DFT results

[r2SCAN+rVV10] Ca2YbSb2 (P-3m1): electron DOS effective mass = 1.1 m₀, conduction band effective density of states N_c at 300 K = 2.9e+19 per cm³, E_CB2 − E_CB1 = 0.71 eV, hole mass = 12 m₀, valence-band density-of-states effective mass = 5.2 m₀, 300 K effective density of valence-band states N_V = 3e+20 per cm³
[r2SCAN+rVV10] C6H8N2O4 (P2_1/c): electron DOS effective mass = 11 m₀, conduction band effective density of states N_c at 300 K = 8.7e+20 per cm³, E_CB2 − E_CB1 = 0.00 eV, hole mass = 5.2 m₀, valence-band density-of-states effective mass = 5.4 m₀, 300 K effective density of valence-band states N_V = 3.2e+20 per cm³
[r2SCAN+rVV10] La3ZnAlSe7 (P6_3): electron DOS effective mass = 2.4 m₀, conduction band effective density of states N_c at 300 K = 9.1e+19 per cm³, E_CB2 − E_CB1 = 0.14 eV, hole mass = 1.0 m₀, valence-band density-of-states effective mass = 1.3 m₀, 300 K effective density of valence-band states N_V = 3.6e+19 per cm³
[DFT-r2SCAN] PbAsO2Cl (P2_12_12_1): electron DOS effective mass = 1.9 m₀, conduction band effective density of states N_c at 300 K = 6.3e+19 per cm³, E_CB2 − E_CB1 = 0.04 eV, hole mass = 5.6 m₀, valence-band density-of-states effective mass = 7.4 m₀, 300 K effective density of valence-band states N_V = 5e+20 per cm³
[DFT-r2SCAN] MgThN2 (Pnma): electron DOS effective mass = 0.60 m₀, conduction band effective density of states N_c at 300 K = 1.2e+19 per cm³, E_CB2 − E_CB1 = 0.83 eV, hole mass = 1.2 m₀, valence-band density-of-states effective mass = 2.4 m₀, 300 K effective density of valence-band states N_V = 9.1e+19 per cm³
[r2SCAN+rVV10] Cd3ZnSe4 (P-43m): electron DOS effective mass = 0.10 m₀, conduction band effective density of states N_c at 300 K = 8.4e+17 per cm³, E_CB2 − E_CB1 = 2.15 eV, hole mass = 0.80 m₀, valence-band density-of-states effective mass = 2.3 m₀, 300 K effective density of valence-band states N_V = 8.8e+19 per cm³
[r2SCAN+U+rVV10] KNaFe2Br8 (P-3): electron DOS effective mass = 21 m₀, conduction band effective density of states N_c at 300 K = 2.3e+21 per cm³, ΔE to next CB (same spin) = 0.00 eV, hole mass = 6.1 m₀, valence-band density-of-states effective mass = 6.8 m₀, 300 K effective density of valence-band states N_V = 4.5e+20 per cm³
[r2SCAN+U] Mg14ZnCoO16 (Pmmm): electron DOS effective mass = 19 m₀, conduction band effective density of states N_c at 300 K = 2.1e+21 per cm³, ΔE to next CB (same spin) = 0.67 eV, hole mass = 1.8 m₀, valence-band density-of-states effective mass = 3.1 m₀, 300 K effective density of valence-band states N_V = 1.4e+20 per cm³
[r2SCAN+rVV10] In2HfI2Br4 (C2/m): electron DOS effective mass = 2.6 m₀, conduction band effective density of states N_c at 300 K = 1e+20 per cm³, E_CB2 − E_CB1 = 0.00 eV, hole mass = 1.1 m₀, valence-band density-of-states effective mass = 1.9 m₀, 300 K effective density of valence-band states N_V = 6.3e+19 per cm³
[r2SCAN+U+rVV10] Cs2CuVCl6 (P-3m1): electron DOS effective mass = 1.3 m₀, conduction band effective density of states N_c at 300 K = 3.8e+19 per cm³, ΔE to next CB (same spin) = 1.79 eV, energy of the opposite-spin conduction band minimum above the CBM = 1.46 eV, hole mass = 19 m₀, valence-band density-of-states effective mass = 14 m₀
[DFT-r2SCAN] Cu2SiS3 (Imm2): electron DOS effective mass = 1.1 m₀, conduction band effective density of states N_c at 300 K = 2.9e+19 per cm³, E_CB2 − E_CB1 = 1.98 eV, hole mass = 0.95 m₀, valence-band density-of-states effective mass = 2.4 m₀, 300 K effective density of valence-band states N_V = 9.3e+19 per cm³
[DFT-r2SCAN] BaUZrO6 (P-31c): electron DOS effective mass = 23 m₀, conduction band effective density of states N_c at 300 K = 2.7e+21 per cm³, E_CB2 − E_CB1 = 0.00 eV, hole mass = 2.9 m₀, valence-band density-of-states effective mass = 4.5 m₀, 300 K effective density of valence-band states N_V = 2.4e+20 per cm³
[DFT-r2SCAN] Eu(BF4)Cl (Pmn2_1): electron DOS effective mass = 1.1 m₀, conduction band effective density of states N_c at 300 K = 3e+19 per cm³, ΔE to next CB (same spin) = 0.05 eV, energy of the opposite-spin conduction band minimum above the CBM = 0.47 eV, energy separation to the next valence band of the same spin = 0.00 eV
[r2SCAN+U] Sr2Cu2FeAlO7 (Ima2): electron DOS effective mass = 9.8 m₀, conduction band effective density of states N_c at 300 K = 7.7e+20 per cm³, ΔE to next CB (same spin) = 0.00 eV, hole mass = 4.3 m₀, valence-band density-of-states effective mass = 8.5 m₀, 300 K effective density of valence-band states N_V = 6.2e+20 per cm³
[r2SCAN+rVV10] C12H9Br2NO2S (P-1): electron DOS effective mass = 8.3 m₀, conduction band effective density of states N_c at 300 K = 6e+20 per cm³, E_CB2 − E_CB1 = 0.16 eV, hole mass = 11 m₀, valence-band density-of-states effective mass = 8.1 m₀, 300 K effective density of valence-band states N_V = 5.8e+20 per cm³
[DFT-r2SCAN] CuCoS2 (R-3m): electron DOS effective mass = 1.8 m₀, conduction band effective density of states N_c at 300 K = 5.8e+19 per cm³, E_CB2 − E_CB1 = 1.54 eV, hole mass = 1.1 m₀, valence-band density-of-states effective mass = 3.0 m₀, 300 K effective density of valence-band states N_V = 1.3e+20 per cm³
[r2SCAN+rVV10] C5H2N4 (Pca2_1): electron DOS effective mass = 7.8 m₀, conduction band effective density of states N_c at 300 K = 5.5e+20 per cm³, E_CB2 − E_CB1 = 0.00 eV, hole mass = 3.4 m₀, valence-band density-of-states effective mass = 3.6 m₀, 300 K effective density of valence-band states N_V = 1.7e+20 per cm³
[DFT-r2SCAN] Rb2LiFeH6 (P-3m1): electron DOS effective mass = 6.8 m₀, conduction band effective density of states N_c at 300 K = 4.5e+20 per cm³, ΔE to next CB (same spin) = 0.80 eV, valence-band density-of-states effective mass = 24 m₀, 300 K effective density of valence-band states N_V = 3e+21 per cm³, energy separation to the next valence band of the same spin = 0.15 eV
[r2SCAN+rVV10] Fr2PdAs2 (Cmcm): electron DOS effective mass = 1.8 m₀, conduction band effective density of states N_c at 300 K = 6.2e+19 per cm³, E_CB2 − E_CB1 = 0.09 eV, hole mass = 1.2 m₀, valence-band density-of-states effective mass = 2.8 m₀, 300 K effective density of valence-band states N_V = 1.2e+20 per cm³
[r2SCAN+rVV10] KMnVTe3 (P2_1/m): electron DOS effective mass = 10 m₀, conduction band effective density of states N_c at 300 K = 7.9e+20 per cm³, ΔE to next CB (same spin) = 0.00 eV, hole mass = 0.64 m₀, valence-band density-of-states effective mass = 2.3 m₀, 300 K effective density of valence-band states N_V = 8.9e+19 per cm³
[r2SCAN+rVV10] Fr3NaCl4 (Amm2): electron DOS effective mass = 0.40 m₀, conduction band effective density of states N_c at 300 K = 6.3e+18 per cm³, E_CB2 − E_CB1 = 1.27 eV, hole mass = 5.8 m₀, valence-band density-of-states effective mass = 13 m₀, 300 K effective density of valence-band states N_V = 1.1e+21 per cm³
[r2SCAN+rVV10] Fr2Rb2CdSb2 (R-3m): electron DOS effective mass = 0.24 m₀, conduction band effective density of states N_c at 300 K = 3e+18 per cm³, E_CB2 − E_CB1 = 1.41 eV, hole mass = 1.3 m₀, valence-band density-of-states effective mass = 2.9 m₀, 300 K effective density of valence-band states N_V = 1.2e+20 per cm³
[DFT-r2SCAN] BaGa(BO3)F2 (P6_3/m): electron DOS effective mass = 0.50 m₀, conduction band effective density of states N_c at 300 K = 8.8e+18 per cm³, E_CB2 − E_CB1 = 1.19 eV, hole mass = 3.8 m₀, valence-band density-of-states effective mass = 13 m₀, 300 K effective density of valence-band states N_V = 1.1e+21 per cm³
[r2SCAN+U] AgNi2IO6 (R3): electron DOS effective mass = 0.37 m₀, conduction band effective density of states N_c at 300 K = 5.8e+18 per cm³, ΔE to next CB (same spin) = 1.92 eV, energy of the opposite-spin conduction band minimum above the CBM = 0.00 eV, hole mass = 7.5 m₀, valence-band density-of-states effective mass = 14 m₀
[DFT-r2SCAN] KBiCu2S3 (P-1): electron DOS effective mass = 2.7 m₀, conduction band effective density of states N_c at 300 K = 1.1e+20 per cm³, E_CB2 − E_CB1 = 0.33 eV, hole mass = 1.8 m₀, valence-band density-of-states effective mass = 2.0 m₀, 300 K effective density of valence-band states N_V = 7.4e+19 per cm³
[r2SCAN+U] NiFe2Ti3(PO4)6 (P1): electron DOS effective mass = 9.2 m₀, conduction band effective density of states N_c at 300 K = 7e+20 per cm³, ΔE to next CB (same spin) = 0.09 eV, energy of the opposite-spin conduction band minimum above the CBM = 0.02 eV, valence-band density-of-states effective mass = 17 m₀, 300 K effective density of valence-band states N_V = 1.7e+21 per cm³
[DFT-r2SCAN] GdHoCu2O2S2 (P4mm): electron DOS effective mass = 0.37 m₀, conduction band effective density of states N_c at 300 K = 5.6e+18 per cm³, ΔE to next CB (same spin) = 0.49 eV, hole mass = 1.2 m₀, valence-band density-of-states effective mass = 2.7 m₀, 300 K effective density of valence-band states N_V = 1.1e+20 per cm³
[r2SCAN+rVV10] Tl2SrThCl8 (Pmmm): electron DOS effective mass = 9.5 m₀, conduction band effective density of states N_c at 300 K = 7.3e+20 per cm³, E_CB2 − E_CB1 = 0.08 eV, hole mass = 1.3 m₀, valence-band density-of-states effective mass = 1.5 m₀, 300 K effective density of valence-band states N_V = 4.8e+19 per cm³
[r2SCAN+U+rVV10] TlCrGeCl6 (P312): electron DOS effective mass = 6.7 m₀, conduction band effective density of states N_c at 300 K = 4.4e+20 per cm³, ΔE to next CB (same spin) = 0.00 eV, hole mass = 2.7 m₀, valence-band density-of-states effective mass = 2.4 m₀, 300 K effective density of valence-band states N_V = 9.6e+19 per cm³
[r2SCAN+rVV10] rubidium trisulfide (Cmc2_1): electron DOS effective mass = 0.92 m₀, conduction band effective density of states N_c at 300 K = 2.2e+19 per cm³, E_CB2 − E_CB1 = 1.13 eV, hole mass = 4.5 m₀, valence-band density-of-states effective mass = 6.2 m₀, 300 K effective density of valence-band states N_V = 3.9e+20 per cm³
[r2SCAN+U] Ra2FePuO6 (Fm-3m): electron DOS effective mass = 23 m₀, conduction band effective density of states N_c at 300 K = 2.7e+21 per cm³, ΔE to next CB (same spin) = 0.29 eV, energy of the opposite-spin conduction band minimum above the CBM = 0.59 eV, hole mass = 4.7 m₀, valence-band density-of-states effective mass = 5.0 m₀
[DFT-r2SCAN] Al2O3 (C2/c): electron DOS effective mass = 0.40 m₀, conduction band effective density of states N_c at 300 K = 6.4e+18 per cm³, E_CB2 − E_CB1 = 1.26 eV, hole mass = 9.3 m₀, valence-band density-of-states effective mass = 6.0 m₀, 300 K effective density of valence-band states N_V = 3.7e+20 per cm³